Simulation summary

1. AlN, Hf–Si complex (HfAl–SiAl), charge +1, spin 1/2, about C1 symmetry, nucleus: Al with 4 N at 1.87 to 1.95 Å, 3.26 Å from the atom with the most spin: HSE (remark: sensitive to the k-mesh) aluminum-27 nuclear quadrupole coupling eQV_zz/h 4.19 MHz, quadrupolar asymmetry parameter ηQ 0.65, N↑ − N↓ in the atom's Voronoi cell 0.010 electrons, PAW-sphere s spin population of the atom 0.001 electrons, l = 1 component of the spin population in the atom's PAW sphere 0.003 electrons, d contribution to the site's PAW-sphere spin magnetisation 0.001 electrons
2. α-Al2O3 (R-3c), Cl on O's site next to F on O's site, charge +1, spin 1/2, about C1 symmetry, nucleus: Al with 4 O at 1.77 to 2.01 Å and 1 Cl at 2.18 Å, 2.56 Å from the atom with the most spin: DD-PBE0 on HSE06 geometries (remark: this charge is never the stable one; the sign means little, as η is near 1) aluminum-27 nuclear quadrupole coupling eQV_zz/h -6.46 MHz